We ran DFT-r2SCAN on 3C-SiC (F-43m) with Zn on 1.56% of the Si sites (7.6×10²⁰ cm⁻³) (periodic array of neutral dopants, at the undoped r2SCAN lattice, site symmetry -43m) (remark: not checked against measurements) and found that its average bond length around Zn is 2.039 Å, its Zn off-center displacement is 0.00 Å, its magnetic moment per impurity atom is 2 μB and its ⟨d<sub>NN</sub>⟩ of the replaced atom in the pure host is 1.887 Å. We ran DFT-r2SCAN on Si<sub>3</sub>Ge in the P-4m2 structure with 6.25% substitution of Ge by Zn (7.5×10²⁰ cm⁻³) (ordered alloy, periodic array of neutral dopants, at the undoped r2SCAN lattice, site symmetry -42m) (remark: not checked against measurements) and found that its average bond length around Zn is 2.373 Å, its Zn off-center displacement is 0.00 Å and its ⟨d<sub>NN</sub>⟩ of the replaced atom in the pure host is 2.396 Å.